HfCo2Si2 in No. 139, Zr-on-Hf substitution, 1 of 5 replaced / r²SCAN / substitution energy: -0.29 eV
CuLa3SiSe7 in No. 173, Bi-on-Se substitution (site 2 of 3), 1 of 14 replaced / HSE (remark: doubtful: it includes the strain energy of another functional's geometry) / substitution energy: 3.62 eV
AgScP2Se6, Te-on-Se substitution in a sheet, 1 of 18 replaced / HISS / ionization energy: 6.50 eV
Zn4CoHf5 (110) surface in No. 123, film thickness 9.1 Å / SevenNet-l3i5 (machine-learned potential) / surface energy: 1.22 J/m²
AuCu4Co3Ru in No. 44 / PET-OMat-S (machine-learned potential) / bulk modulus: 168 GPa
Mn2Co4ZnIn in P4/mmm / WC / magnetic moment: 0.97 μB per atom
ordered Si0.5Ge0.25Sn0.25 in No. 25, neutral Sn-site vacancy (next to 2 Ge and 2 Sn), 32-atom supercell / r²SCAN / density of states within about 0.4 eV of the Fermi level: 0.162 states/eV per atom
ordered Si1.5Ge0.5C in No. 1, In-on-Si substitution (site 1 of 6), 1 of 12 replaced / PET-OMat-S (machine-learned potential) / substitution energy: 2.08 eV
SnCu2BeS4 in No. 121, P-on-S substitution, 1 of 16 replaced / r²SCAN / lattice constant a: 5.225 Å / lattice constant c: 10.76 Å / mean distance from the doped site to its 4 nearest neighbours: 2.262 Å / change in volume per atom: 0.228 %
nickel diselenide (NiSe2), Br-on-Se substitution in a sheet, dopant: Br, 3.12% / r²SCAN / electron affinity: 5.15 eV
Sc7Hf2 in P-31m, neutral H interstitial, 27-atom cell / HSE / density of states within about 0.4 eV of the Fermi level: 1.060 states/eV per atom
ZrMoGe in Pnma, (100) surface, 14.0 Å film / r²SCAN / density of states within about 0.2 eV of the Fermi level: 0.543 states/eV per atom
ordered Ba2.5Ca0.5Mg2 in No. 123, Ag-on-Mg substitution (site 2 of 2), 1 of 16 replaced / GGA-PBEsol / density of states within about 0.4 eV of the Fermi level: 1.080 states/eV per atom
Al2ZnAu8 (001) surface in No. 2, film thickness 13.2 Å / GGA-PBEsol / work function: 4.92 eV
NbRuO4 in No. 113, N-on-O substitution (next to 1 Nb and 2 Ru), 1 of 16 replaced / GGA-PBEsol / substitution energy: 2.40 eV
Hf4SnSe9Te in Cm, neutral Hf vacancy (site 3 of 4), 30-atom cell, from the pure elements / vdW-DF-cx (remark: doubtful: it includes the strain energy of another functional's geometry) / formation energy: 5.92 eV
Bi2RhCa (100) surface in No. 129, film thickness 9.0 Å / r2SCAN+SOC / calculated band gap: 0.00 eV
B2 CoAl in Pm-3m, Zn substituting for Co, 1 in 16 / r²SCAN / density of states within about 0.4 eV of the Fermi level: 0.469 states/eV per atom
ZnTi6As2 in No. 157 / r²SCAN / lattice constant a: 6.884 Å / lattice constant c: 3.518 Å
Ir2CaSiGe in No. 107 / r²SCAN / lattice constant a: 4.127 Å / lattice constant c: 10.17 Å
NbTa4Ti2 (010) surface in No. 2, film thickness 6.1 Å / PET-MAD-S 1.6 (machine-learned potential) / surface energy: 2.64 J/m²
InY3Mg2 (10-10) surface in No. 164, film thickness 9.1 Å / r2SCAN+SOC / work function: 3.38 eV
AlSr3O4H in No. 140, neutral Sr-site vacancy (10-fold site), 36-atom supercell / rVV10 (remark: doubtful: the moment doesn't fit the electron count, so bands are partly filled on this k-mesh) / net spin moment of the cell: 1.783 μB / largest spin moment on one atom: 0.140 μB
monocalcium aluminate (CaAl2O4) in No. 11, Ni-on-Ca substitution, 1 of 4 replaced / TM / net spin moment of the cell: 2 μB / largest spin moment on one atom: 1.612 μB